Calculated properties

Al2GaSb2As [I4mm] by LDA (VWN) → average DOS within approximately ±0.2 eV of the Fermi level 0.519 states/eV per atom
Rh<sub>6</sub>IrPt [P4/mmm] by TM → average DOS within approximately ±0.2 eV of the Fermi level 1.286 states/eV per atom
Ni<sub>2</sub>Cu<sub>2</sub>Sn<sub>3</sub> [Amm2] by r2SCAN meta-GGA → average DOS within approximately ±0.2 eV of the Fermi level 0.438 states/eV per atom, Voigt–Reuss–Hill shear modulus 33.62 GPa, E<sub>Hill</sub> 90.14 GPa, Poisson's ratio (Voigt–Reuss–Hill average) 0.341, longitudinal sound velocity v<sub>l</sub> (polycrystalline) 4.060 km s⁻¹, polycrystalline shear wave velocity 1.995 km s⁻¹
RhPd<sub>3</sub> [Pmmm] by vdW-DF-cx (remark: doubtful) → average DOS within approximately ±0.2 eV of the Fermi level 1.911 states/eV per atom, maximum spin magnetic moment on a single atom 0.354 μ_B